{"compound": "Si", "space_group": "Fd-3m", "system": "under uniaxial tension along [211], all other stress components relaxed", "method": "HSE06 on r²SCAN geometries", "remark": "the same calculation in r2SCAN missed its lab check; a rough estimate, from a coarse k-mesh", "theoretical tensile strength (estimated at the strain of the r2SCAN stress peak) [GPa]": 23.9}
{"compound": "Ge", "space_group": "Fd-3m", "system": "periodically ordered alloy containing 1 Ti_Ge per 16 Ge lattice sites, Ge15Ti (F-43m), uncharged cell, stretched in the [111] direction with all other strains free to relax", "method": "DFT-PBEsol", "remark": "not checked against measurements; earlier instabilities weren't tested", "theoretical tensile strength, taken at the first true-stress peak [GPa]": 11.7, "engineering tensile strain at peak stress [%]": 18.8, "solute-induced relative change in the host's ideal strength in tension [%]": -13.9}